PET-MAD-S 1.6 (machine-learned potential) predicts that ZnCu₂SiS₃Se in Cm, #8 has a formation energy of -0.6 eV per atom.
r²SCAN+rVV10+SOC predicts that Sr8Ag in I4/mmm (remark: doubtful: it includes the strain energy of another functional's geometry) has a formation energy of 0.0 eV per atom.
PET-OMat-S (machine-learned potential) gives CuZr₂Ge₄ in Cmcm, #63 a formation energy of -0.5 eV per atom.
rev-vdW-DF2 predicts that WSi₃O₈ in C222, #21 (remark: doubtful: it includes the strain energy of another functional's geometry) has a formation energy of -2.3 eV per atom.
r2SCAN predicts that ordered Mg₀.₅Cd₀.₅Te in I-42d, #122 has a formation energy of -0.8 eV per atom.
SOGGA predicts that GaAgSc in P-6m2, #187 (remark: doubtful: it includes the strain energy of another functional's geometry) has a formation energy of -0.5 eV per atom.
r²SCAN+rVV10+SOC gives BiZr in P2₁3, #198 (remark: doubtful: it includes the strain energy of another functional's geometry) a formation energy of -0.5 eV per atom.
PBEsol gives IrRu₃Hf₄ in I4/mmm, #139 a formation energy of -0.8 eV per atom.
LDA gives PtCs₂F₄Br₂ in I4/mmm, #139 (remark: doubtful: it includes the strain energy of another functional's geometry) a formation energy of -2.0 eV per atom.
r2SCAN predicts that VFe5S8 in Pm has a formation energy of -0.4 eV per atom.
PBEsol gives Zr2PdH2 in I4/mmm a formation energy of -0.6 eV per atom.
BEEF-vdW predicts that InZn₂La₄ in R-3m, #166 (remark: doubtful: it includes the strain energy of another functional's geometry) has a formation energy of -0.3 eV per atom.
r2SCAN gives AlAu₃Pd in C2/m, #12 a formation energy of -0.3 eV per atom.
r²SCAN+SOC gives Zn₅Hf₄Ca in P4/mmm, #123 (remark: doubtful: it includes the strain energy of another functional's geometry) a formation energy of -0.2 eV per atom.
HSE06 predicts that Hg₄CdZn₂STe₆ in Cm, #8 has a formation energy of -0.4 eV per atom.
HSE06 gives Zn₃Cd₄S₇ in Imm2, #44 a formation energy of -0.9 eV per atom.